DFT results

| formula | space group | system | theory | remark | result |
|---|---|---|---|---|---|
| cubic BAs | F-43m | Na_i, defect charge +1, carrier-phonon scattering not included | PBEsol (partly with r²SCAN force constants) + T-matrix and Boltzmann transport | the same calculation in r2SCAN missed its lab check on dopants that give free carriers | lattice contribution to the thermal conductivity at 300 K with 1 × 10¹⁷ defects per cm³ 1230 W/m·K; phonon thermal conductivity at 300 K and a defect density of 1 × 10¹⁸ cm⁻³ 1050 W/m·K; lattice heat conductivity for 1 × 10¹⁹ defects per cubic centimeter at 300 K 511 W/m·K; κ_latt(300 K) at a defect concentration of 1×10²⁰ cm⁻³ 171 W/m·K; lattice thermal conductivity at 300 K for a defect concentration of 1 × 10²¹ cm⁻³ 71.5 W/m·K |
| 4H-SiC | - | Mg_Si, 4H phase, silicon k position, q = -2, orientation-averaged, no scattering by free electrons or holes | r²SCAN + T-matrix and Boltzmann transport | this method missed its lab check on dopants that give free carriers; the defect's scattering is probably a little low | lattice contribution to the thermal conductivity at 300 K with 1 × 10¹⁷ defects per cm³ 428 W/m·K; phonon thermal conductivity at 300 K and a defect density of 1 × 10¹⁸ cm⁻³ 425 W/m·K; lattice heat conductivity for 1 × 10¹⁹ defects per cubic centimeter at 300 K 399 W/m·K; κ_latt(300 K) at a defect concentration of 1×10²⁰ cm⁻³ 298 W/m·K; lattice thermal conductivity at 300 K for a defect concentration of 1 × 10²¹ cm⁻³ 156 W/m·K |
| cubic BN | - | Zr_B, defect charge +1, carrier-phonon scattering not included | HSE06 (partly with r²SCAN force constants) + T-matrix and Boltzmann transport | the same calculation in r2SCAN missed its lab check on dopants that give free carriers; the defect's scattering is probably a little low; from a small supercell, whose images affect the defect strongly | lattice contribution to the thermal conductivity at 300 K with 1 × 10¹⁷ defects per cm³ 898 W/m·K; phonon thermal conductivity at 300 K and a defect density of 1 × 10¹⁸ cm⁻³ 857 W/m·K; lattice heat conductivity for 1 × 10¹⁹ defects per cubic centimeter at 300 K 675 W/m·K; κ_latt(300 K) at a defect concentration of 1×10²⁰ cm⁻³ 288 W/m·K; lattice thermal conductivity at 300 K for a defect concentration of 1 × 10²¹ cm⁻³ 68.4 W/m·K |
| c-BP | - | Ti_B, q = +1, Ti relaxed off-site, no electron–phonon scattering, defect density 1e20 cm⁻³ | PBEsol (partly with r²SCAN force constants) + T-matrix and Boltzmann transport | the same calculation in r2SCAN missed its lab check on dopants that give free carriers; from a small supercell, whose images affect the defect strongly | κ_lat at 300 K with boundary scattering (L = 20 nm) 23.5 W/m·K; κ_lat at 300 K with boundary scattering (L = 100 nm) 46.7 W/m·K; κ_lat at 300 K with boundary scattering (L = 1000 nm) 77.5 W/m·K |
| cubic diamond (C) | - | Mo_C, q = +1, 1 unpaired spin, defect density 1e20 cm⁻³, without phonon-carrier scattering | HSE06 (partly with r²SCAN force constants) + T-matrix and Boltzmann transport | the same calculation in r2SCAN missed its lab check on dopants that give free carriers; leaves out scattering by the defect's spin or reorientation; rough, as its electronic state depends on the k-points | phonon thermal conductivity at 300 K with the defect's mass mismatch but unchanged force constants 599 W/m·K; phonon thermal conductivity at 300 K with defect-induced force-constant changes but no mass difference 427 W/m·K |
| Ga1 In1 O4 Zn1 | R3m | P_Ga, ordered host, defect charge +2, carrier scattering of phonons omitted, direction-averaged | r²SCAN + T-matrix and Boltzmann transport | this method missed its lab check on dopants that give free carriers; the defect's scattering is probably a little low; the real, disordered material conducts heat much less well | lattice contribution to the thermal conductivity at 300 K with 1 × 10¹⁷ defects per cm³ 24.8 W/m·K; phonon thermal conductivity at 300 K and a defect density of 1 × 10¹⁸ cm⁻³ 24.7 W/m·K; lattice heat conductivity for 1 × 10¹⁹ defects per cubic centimeter at 300 K 24.3 W/m·K; κ_latt(300 K) at a defect concentration of 1×10²⁰ cm⁻³ 21.2 W/m·K; lattice thermal conductivity at 300 K for a defect concentration of 1 × 10²¹ cm⁻³ 13.1 W/m·K |
| w-AlN | - | Zn_i, neutral defects, 1 × 10²⁰ cm⁻³, directionally averaged | r²SCAN + T-matrix and Boltzmann transport | this method missed its lab check | κ_lat at 300 K with boundary scattering (L = 20 nm) 25.1 W/m·K; κ_lat at 300 K with boundary scattering (L = 100 nm) 46.7 W/m·K; κ_lat at 300 K with boundary scattering (L = 1000 nm) 70.2 W/m·K |
| baddeleyite-type HfO2 | - | Ta_Hf, charge state +1, free-carrier scattering neglected, defect concentration 1×10²⁰ cm⁻³, lattice parameters a < b < c | r²SCAN + T-matrix and Boltzmann transport | this method missed its lab check on dopants that give free carriers; the defect's scattering is probably a little low; the change in the bonds probably reaches beyond the atoms calculated; the host's anharmonic force constants fit less well than usual | lattice thermal conductivity along the a axis at 300 K 13.0 W/m·K; κph (∥ b, T = 300 K) 14.4 W/m·K; lattice thermal conductivity κL along c* at 300 K 11.0 W/m·K |